Simulation summary

When bis(ethylcyclopentadienyl)ruthenium adsorbed on a full inhibitor layer of chlorotrimethylsilane (bound by SiMe3Cl → SiC3H8Cl* + ½ H2; 2.5 per nm²), less one molecule per cell, on clean ruthenium (0001) surface (1.57 nm² supercell) is calculated with rev-vdW-DF2//r2SCAN+rVV10 (remark: not checked against measurements; a better pose may have been missed; includes a rearrangement of the surface; the inhibitors move aside, over an unknown barrier), the molecular adsorption energy, E(surface + molecule) − E(surface) − E(molecule) is -0.29 eV.
When the reaction Co(CO)3(NO) → Co(CO)2(NO)* + CO at a full inhibitor layer of (dimethylamino)trimethylsilane (bound by SiMe3(NMe2) + H* → SiC3H9* + C2H7N; 0.7 per nm²) on methylated amorphous SiO2 with 2.8 Si-CH3/nm² and 1.4 OH/nm² (model of SiOCH) (1.45 nm² supercell) is calculated with rev-vdW-DF2//r2SCAN+rVV10 (remark: not checked against measurements; one patch of a glass that a learned potential made; the slab may have a lower form), the reaction energy from the separated reactants to the adsorbed products is 1.01 eV and the reaction energy from the separated reactants to the separated products is 1.15 eV.
When tetrakis(dimethylamido)hafnium adsorbed on a full inhibitor layer of aniline (bound by aniline → C6H6N* + H*; 1.7 per nm²), less one molecule per cell, on bare amorphous HfO2 (1.19 nm² cell) is calculated with HSE06-D3(BJ)//r2SCAN+rVV10 (remark: not checked against measurements; one patch of a glass that a learned potential made; the reference layer relaxed to a lower form), the molecular adsorption energy, E(surface + molecule) − E(surface) − E(molecule) is -3.33 eV.
We ran transition-state theory on optB88-vdW//r2SCAN+rVV10 on dimethylbis(methylcyclopentadienyl)hafnium adsorbed on a full inhibitor layer of bis(dimethylamino)dimethylsilane (bound by SiMe2(NMe2)2 → SiC4H12N* + C2H6N*; 1.3 per nm²), less one molecule per cell, on clean tungsten (110) surface (at a gas pressure of 10 Pa, in a 1.48 nm² simulation cell) (remark: not checked against measurements; the inhibitors move aside, over an unknown barrier; with estimated vibrations) and found that its log10(θ) at adsorption-desorption equilibrium for the intact molecule, 250 °C, reactions ignored is -0.4.
When the reaction O-H* + CoCp(CO)2 → O-Co(CO)2* + CpH (CoCp(CO)2 = dicarbonyl(cyclopentadienyl)cobalt) on TiN(111) surface with a full O monolayer at bulk-continuation N sites, one in three O present as O-H (at a gas pressure of 10 Pa, in a 0.93 nm² simulation cell) is calculated with transition-state theory on optB88-vdW//r2SCAN+rVV10 (remark: not checked against measurements; a structure isn't fully relaxed), the Arrhenius activation energy for desorption of the gaseous product at 250 °C is 0.91 eV and the log10 of the first-order rate constant for desorption of the gaseous product in s⁻¹ at 250 °C is 9.0.
We ran optB88-vdW//r2SCAN+rVV10 on the reaction O-H* + Mo(NMe2)4 → O-Mo(NMe2)3* + HNMe2 (Mo(NMe2)4 = tetrakis(dimethylamido)molybdenum) on model native oxide of W: a-WO3, 4.1 OH nm⁻² (1.46 nm² supercell) (remark: not checked against measurements; one patch of a glass that a learned potential made) and found that its reaction energy from the separated reactants to the adsorbed products is -2.65 eV, its reaction energy from the separated reactants to the separated products is -1.63 eV, its ΔE_rxn (separated reactants → separated products, surface annealed) is -1.70 eV and its energy cost of desorbing the volatile by-product is 1.03 eV.
When the reaction [C4H11O3Si]H* + MoCl5 → [C4H11O3Si]MoCl4* + HCl at a full inhibitor layer of butyltrihydroxysilane (bound by Si(nBu)(OH)3 → SiC4H11O3* + ½ H2; 5.2 per nm²) on clean molybdenum (110) surface (1.54 nm² supercell) is calculated with r2SCAN+rVV10 (remark: not checked against measurements; an unconfirmed saddle; the adsorbed precursor is ionized, so this holds only at about one per cell; the reference layer relaxed to a lower form), the surface reaction barrier starting from the adsorbed state is 1.47 eV.
When the reaction C5H7N2* + H2 → IMe + H* at a full inhibitor layer of 1,3-dimethylimidazol-2-ylidene (bound by IMe → C5H7N2* + ½ H2; 3.4 per nm²) on clean copper (111) surface (at a gas pressure of 10 Pa, in a 1.48 nm² simulation cell) is calculated with transition-state theory on rev-vdW-DF2//r2SCAN+rVV10 (remark: r2SCAN+rVV10 missed its lab check on layers' densities and losses), the Arrhenius activation energy for desorption of the gaseous product at 250 °C is 1.03 eV and the log10 of the first-order rate constant for desorption of the gaseous product in s⁻¹ at 250 °C is 8.2.
When the reaction Mo(C6H6)2 → Mo(C6H6)* + C6H6 on OH-terminated wz-CoO(0001), 5.7 bridge-bonded OH per nm², a model for cobalt's native oxide (1.40 nm² supercell) is calculated with rev-vdW-DF2//r2SCAN+rVV10 (remark: r2SCAN+rVV10 missed its lab check on barriers; a lower path may exist; this method nearly closes the oxide's gap), the surface reaction barrier starting from the adsorbed state is 0.85 eV.
We ran optB88-vdW//r2SCAN+rVV10 on the reaction N-H* + MoCl5 → N-MoCl4* + HCl on Si(100)-(2×1), with one NH2 and one H on each dimer, and every NH2 on the same side of the row (1.18 nm² cell) (remark: r2SCAN+rVV10 missed its lab check on barriers; a higher saddle may lie on the way; includes a rearrangement of the surface; the adsorbed molecule has a nearly broken bond; the saddle covers only part of the step; the saddle may be that of another motion) and found that its surface reaction barrier starting from the adsorbed state is 0.62 eV.
When the reaction Ru(C5H5)* + H2 → RuH(C5H5)* + H* (with that H on an atom that held the fragment) on β-Si3N4(0001) with 6.0 OH and 6.0 NH per nm², carrying the product of O-H* + RuCp2 → O-Ru(C5H5)* + CpH (at a gas pressure of 10 Pa, in a 1.50 nm² simulation cell) is calculated with transition-state theory on ωB97M-V//r2SCAN+rVV10 (remark: not checked against measurements; a higher saddle may lie on the way; an unconfirmed saddle; from a constrained structure, not a true saddle; the slab has a lower form), the Arrhenius activation energy of the reaction from the adsorbed state at 250 °C is 0.95 eV, the base-10 logarithm of the unimolecular rate constant from the adsorbed state in s⁻¹ at 250 °C is 3.6, the base-10 logarithm of the reverse rate coefficient in s⁻¹ at 250 °C is 7.8 and the lg(r_f / s⁻¹) per site, reverse reaction excluded, T = 250 °C is -2.0.
When the reaction O-H* + Ru(EtCp)2 → O-Ru(EtCp)* + EtCpH (Ru(EtCp)2 = bis(ethylcyclopentadienyl)ruthenium) at a full inhibitor layer of (dimethylamino)trimethylsilane (bound by SiMe3(NMe2) + H* → SiC3H9* + C2H7N; 2.7 per nm²), less one molecule per cell, on model native oxide of Mo: a-MoO3, 4.1 OH nm⁻² (at a gas pressure of 10 Pa, in a 1.46 nm² simulation cell) is calculated with transition-state theory on r2SCAN+rVV10 (remark: not checked against measurements; one patch of a glass that a learned potential made; with estimated vibrations), the Arrhenius activation energy for desorption of the gaseous product at 250 °C is 1.41 eV, the log10 of the product desorption prefactor in s⁻¹ (250 °C) is 18.7 and the log10 of the first-order rate constant for desorption of the gaseous product in s⁻¹ at 250 °C is 5.1.